Q: What does r²SCAN+U give for F₆GaInNi (P312, trigonal)?
A: The constant-volume specific heat capacity at 298 K is 0.536 J g⁻¹ K⁻¹.

Task: estimate the r²SCAN and r²SCAN+rVV10 result for Au₂BaGeS₄ (I222, orthorhombic).
Answer: ε_s 11.6

Task: estimate the r²SCAN+rVV10 result for GaPSSe₃ (P1, triclinic) (temp. 600 K).
Answer: cubic force at classical thermal amplitudes (% of harmonic) 23, Γ_4ph as a percentage of Γ_total for heat-carrying phonons 17 and percent of lattice heat conduction due to interband phonon tunneling 3

Task: estimate the r2SCAN result for Tb3GaO6 (Cmc21).
Answer: rms displacement u_rms of Tb along [100] at T = 298 K 0.063 Å, rms displacement of Tb along the b axis at 298 K 0.065 Å, 298 K rms displacement ⟨u_c²⟩^(1/2) of terbium atoms 0.062 Å, rms displacement u_rms of Ga along [100] at T = 298 K 0.074 Å, rms displacement of Ga along the b axis at 298 K 0.066 Å and 298 K rms displacement ⟨u_c²⟩^(1/2) of gallium atoms 0.058 Å

Task: estimate the r²SCAN+rVV10 result for Br₂Cl₂CuRb₂ (Cmce, orthorhombic).
Answer: Rb phonon band center 73 cm-1, Cu phonon band center 144 cm-1, Br phonon band center 87 cm-1 and Cl phonon band center 165 cm-1

Task: estimate the r²SCAN + spin-orbit coupling result for AlGa₂InS₆ (C2/c, monoclinic).
Answer: electrical conductivity per relaxation time σ/τ of the undoped material in its most conductive direction at 900 K 0.00029 ×10¹⁸ per Ω m s, second-largest eigenvalue of the σ/τ tensor at zero doping and 900 K 0.00024 ×10¹⁸ per Ω m s and undoped σ/τ along the least conducting axis at 900 K 0.00019 ×10¹⁸ per Ω m s

Task: estimate the r2SCAN result for L10 MnGa (P4/mmm) (at 600 K).
Answer: median heat-carrier MFP 5.4 nm, thermal-conductivity-weighted median phonon group velocity 2.4 km/s and median relaxation time τ of the heat carriers 2.2 ps

Task: estimate the r²SCAN+rVV10 and r²SCAN result for Ag2CdSiTe4 (I-42m).
Answer: dimensionless Fröhlich coupling strength for electrons 0.181, polaronic binding energy of a conduction electron 3.4 meV, polaron-renormalized electron effective mass 0.095 m_e, Fröhlich α (holes) 0.386, polaron binding energy E_p (holes) 7.3 meV and hole-polaron mass m_pol 0.48 m_e

Q: What does r2SCAN give for Ca₃Ga₅ (Cmcm, orthorhombic)?
A: The ħω_ph at 50% of cumulative ρ(77 K) is 15 meV.

Task: estimate the r2SCAN result for MgNb₃S₆ (P6₃22, hexagonal).
Answer: Tc with μ* = 0.10 1.7 K and Tc with μ* = 0.16 0.36 K

Q: What does r2SCAN give for Ca4GeN4 (P21/c)?
A: The Ca phonon band center is 219 cm-1, the Ge phonon band center is 258 cm-1 and the N phonon band center is 434 cm-1.

Task: estimate the r2SCAN result for CaAl2O4 (P21/m).
Answer: α_V/3 at room temperature 7.8 ppm/°C, average linear thermal expansion coefficient between 300 and 1000 K 9.8 ppm/°C, α_L (full QHA, 300 K) 8.1 ppm/°C, mean Gruneisen coefficient γ(300 K) 1.39, thermal pressure coefficient at room temperature 3.8 MPa/K and zero-point volume expansion 0.94 % of volume
Experimentally, CaAl2O4 (P21/c) has a linear thermal expansion coefficient of 6.5 10⁻⁶/K (273 to 1073 K).

Q: What does r²SCAN+U give for LaMnO₆Sb (P312, trigonal) (temp. 300 K)?
A: The phonon frequency below which 50% of the heat is carried for a grain size of 100 nm is 83 cm-1 and the phonon frequency below which 90% of the heat is carried for a grain size of 100 nm is 280 cm-1.

Task: estimate the r2SCAN result for K2Zr(IO3)6 (R-3).
Answer: high-frequency dielectric constant 3.82, ε_ion 11.1, n 1.95, birefringence Δn 0.005, reflectivity below the band gap 0.104 and electronic polarizability volume 50.3 Å³ per formula unit

Task: estimate the r2SCAN result for ZnInPS (R3m) (remark: signs depend on the cell's orientation).
Answer: ionic contribution to the electro-optic coefficient r33 0.53 pm/V, ionic contribution to the electro-optic coefficient r22 0.21 pm/V, ionic contribution to the electro-optic coefficient r51 0.34 pm/V and ionic contribution to the electro-optic coefficient r13 0.09 pm/V

Task: estimate the r2SCAN result for Sr2Mg3F10 (C2/m) (remark: has imaginary modes; without LO-TO splitting).
Answer: maximum zone-center phonon frequency (no LO-TO splitting) 567 cm-1